Computed values

r2SCAN predicts that the (2 1 0) surface of Nb12SnGe3 (Fm-3) has a surface energy of 2.09 J/m².
r2SCAN gives the (01-15) surface of ZnSi2Se (R3m) (remark: may be polar) a surface energy of 0.98 J/m².
r2SCAN predicts that Mg3Al2Si3O12 (Ia-3d) has a magnetic moment of 0.00 μB per atom.
HSE06 with spin-orbit coupling, on the junction's k-mesh gives GeSiHI (P3m1) (donors: 10, acceptors: 10, bias: 0.3) a computed band gap of the junction's crystal, with spin-orbit coupling of 1.12 eV.
r2SCAN+rVV10 gives In3SnO6 (R-3) a density of 6.78 g/cm³, an energy above competing phases of 48 meV/atom and a cohesive energy of 4.67 eV/atom.
When CuAlO2 (delafossite, R-3m) is measured, the linear thermal expansion coefficient is 11 10⁻⁶/K (along a). r2SCAN predicts that 2H-CuAlO2 (P63/mmc) has a share of the positive part of the expansion at 300 K that modes with a negative Grüneisen parameter cancel, by r2SCAN of 0.00 % and a mean linear thermal expansion at 300 K in the full quasi-harmonic approximation by r2SCAN of 6.6 10⁻⁶/K.
r2SCAN, from the optical spectrum predicts that Ti4Ge2N7 (R3m) has a plasma energy of the free electrons of 2.06 eV.
r2SCAN predicts that NdCrOSe2 (C2/m) has a formation energy of -2.09 eV per atom.